DFT results

## RbAlSe2 (No. 140)
GGA-PBEsol results
shear modulus (Hill average): 15.35 GPa
Young's modulus (Hill average): 38.31 GPa
elastic constant C11: 43.01 GPa
elastic constant C12: 12.78 GPa
elastic constant C13: 9.18 GPa

## Cd3Ga3Te2SeI3 (No. 157)
HSE06+D3 results
volume: 32.8 Å³/atom